First-principles data

Co substituting for Ni at the Σ3 (111)[1-10] symmetric tilt grain boundary in CsCl-type NiAl, 7.04 solute atoms per nm² by r²SCAN => minimum Co-Al distance 2.48 Å, minimum Co-Ni distance 2.75 Å, Bader charge of the Co solute -1.65 e, change in grain boundary normal expansion with respect to the clean boundary 0.00 Å